DFT results

WC gives NaTlMnH₆ (F-43m) (remark: not the ground state; without LO-TO splitting) a highest phonon wavenumber at q = 0 (without LO–TO splitting) of 1679 cm^-1.
EAM (force field) predicts that MgTi₃Co₄ (R-3m) (remark: without LO-TO splitting) has a highest phonon wavenumber at q = 0 (without LO–TO splitting) of 356 cm^-1.
EAM (force field) predicts that TiNiCu₂ (F-43m) (remark: without LO-TO splitting) has a highest phonon wavenumber at q = 0 (without LO–TO splitting) of 271 cm^-1.
rev-vdW-DF2 predicts that ZrHfSnTe₆ (P3m1) (remark: without LO-TO splitting) has a highest phonon wavenumber at q = 0 (without LO–TO splitting) of 209 cm^-1.
MACE-MPA-0+D3(BJ) (machine-learned potential) gives ordered MgMnS₁.₅Te₀.₅ (R3m) (remark: without LO-TO splitting) a highest phonon wavenumber at q = 0 (without LO–TO splitting) of 336 cm^-1.
DFT-PBEsol gives ordered Mg₀.₅Cd₀.₂₅Hg₀.₂₅Te (I-4) (remark: without LO-TO splitting) a highest phonon wavenumber at q = 0 (without LO–TO splitting) of 255 cm^-1.
PET-OMat-S (machine-learned potential) gives UNiSn2 (P4/nmm) (remark: not the ground state; without LO-TO splitting) a highest phonon wavenumber at q = 0 (without LO–TO splitting) of 176 cm^-1.
DFT-r2SCAN predicts that Co₄AgSn₅ (P4/mmm) (remark: doubtful; without LO-TO splitting) has a highest phonon wavenumber at q = 0 (without LO–TO splitting) of 201 cm^-1.
DFT-PBEsol predicts that NiCuAl (Imma) (remark: without LO-TO splitting) has a highest phonon wavenumber at q = 0 (without LO–TO splitting) of 568 cm^-1.
HSE06+D3(BJ) predicts that C₈H₁₈N₂O₄ (C2/m) (external pressure of 1 GPa) (remark: without LO-TO splitting) has a highest phonon wavenumber at q = 0 (without LO–TO splitting) of 3179 cm^-1.
rVV10 predicts that alpha-tetrathiafulvalene (C₆H₄S₄) (P2₁/c) (external pressure of 6 GPa) (remark: without LO-TO splitting) has a highest phonon wavenumber at q = 0 (without LO–TO splitting) of 3181 cm^-1.
DFT-PBEsol predicts that Ta₆NiAl (Pm-3) (remark: without LO-TO splitting) has a highest phonon wavenumber at q = 0 (without LO–TO splitting) of 313 cm^-1.